Within DFT-HSE06, a Zr atom occupying a Ti lattice site (site 1 of 6) in V2Ti6CN3 (space group #8) (site fraction 1/18) is found to have a density of states within about 0.4 eV of the Fermi level of 0.430 states/eV per atom.
A neutral missing Cd atom (site 3 of 7) in Cd7S2Te5 (space group #160) (42-atom cell, chemical potentials of the pure elements) was studied in MACE-MPA-0 (machine-learned potential), where its formation energy equals 1.7 eV.
MgZrPdZn (space group F-43m) was studied in DFT-HSE06 (remark: doubtful: it includes the strain energy of another functional's geometry), where its formation energy equals -0.6 eV per atom.
An atomically thin sheet of RhSb3S8 (space group #166) (1L) was studied in r2SCAN+D3(BJ), where its formation energy equals -0.3 eV per atom.
Ni3Pt4W2 (space group #12) was studied in DFT-PBEsol (remark: without LO-TO splitting), where its highest zone-center phonon frequency equals 236 cm⁻¹.
Within PET-OMAD-S (machine-learned potential), Ga3CuSc2 (space group #156) is found to have a bulk modulus of 88 GPa.
Within SCAN, a neutral missing Al atom (4-fold site) in AlGaS3 (space group #1) (supercell size: 30 atoms) is found to have a net spin moment of the cell of 1 μB and a largest spin moment on one atom of 0.385 μB.
Within DFT-HSE06, a (010) slab of GaTlO2 (space group #46) (film 4.0 angstroms in thickness) is found to have a mean distance to the nearest neighbour of 1.924 Å, a distance between the film's outermost nuclei of 2.768 Å and a shortest distance between two atoms of 1.725 Å.
A neutral missing Ge atom in Nb2BGe (space group #194) (supercell size: 32 atoms) was studied in DFT-r2SCAN (remark: doubtful), where its density of states within about 0.4 eV of the Fermi level equals 0.506 states/eV per atom.
A neutral missing Ti atom (site 2 of 2) in AlTi2N (space group #160) (28-atom cell, chemical potentials of the pure elements) was studied in DFT (LDA) (remark: doubtful: it includes the strain energy of another functional's geometry), where its formation energy equals 3.9 eV.
A (100) slab of Au4LaBa (space group #119) (film 8.4 angstroms in thickness) was studied in MS1, where its work function equals 3.0 eV.
A (100) slab of In2BaTe4 (space group #97) (film 4.2 angstroms in thickness) was studied in r2SCAN+D3(BJ)-ATM, where its surface energy equals 0.3 J/m².
Within r2SCAN+SOC, Zn3Rh2Y (space group #191) is found to have a density of states within about 0.4 eV of the Fermi level of 0.573 states/eV per atom.
Ta3Sr4LiO12 (space group #229) was studied in MACE-MPA-0 (machine-learned potential), where its longitudinal speed of sound in a polycrystal equals 5.831 km/s, its transverse speed of sound in a polycrystal equals 3.376 km/s and its elastic Debye temperature equals 469.4 K.
Co7Ga3 (space group C2/m) was studied in SevenNet-l3i5 (machine-learned potential), where its volume equals 12 Å³ per atom.
A (100) slab of Ni4Pd (space group #139) (film 8.9 angstroms in thickness) was studied in MEAM (force field), where its surface energy equals 1.9 J/m².
A (10-10) slab of RhNiF6 (space group #148) (film 5.7 angstroms in thickness) was studied in HSE12s, where its net magnetic moment equals 0.4 μB per atom.
A B atom occupying a Zn lattice site in ZnMg5O6 (space group #155) (site fraction 1/4) was studied in AM05 (remark: doubtful: it includes the strain energy of another functional's geometry), where its substitution energy equals 1.4 eV.
The (010) surface of Y5HfP6 (space group C2/m) (11.7 Å film) was studied in DFT-r2SCAN, where its work function equals 3.2 eV.
Within DFT-HSE06, a (100) thin film of PdRhLaP2 (ca. 8 Å thick, in the ordered crystal's own setting, outermost La sites occupied by Y) is found to have a computed band gap of 0.0 eV.
A neutral missing La atom (next to 10 Pt and 8 Zn) in Zn5Pt5La2 (space group #47) (supercell size: 24 atoms) was studied in LDA (VWN), where its density of states within about 0.4 eV of the Fermi level equals 0.428 states/eV per atom.
When Ta (bcc (A2), Im-3m) is measured, the work function is 4.3 eV (photoemission). Within DFT-r2SCAN, a (311) slab of Ta (space group #229) (film 4.5 angstroms in thickness) is found to have a work function of 3.9 eV.
A (11-20) slab of Co4IrRu2 (space group #160) (film 3.9 angstroms in thickness) was studied in DFT-r2SCAN (remark: doubtful), where its work function equals 4.3 eV.
NiZr5Sb3 (space group #193) was studied in DFT-HSE06, where its density of states within about 0.4 eV of the Fermi level equals 0.509 states/eV per atom.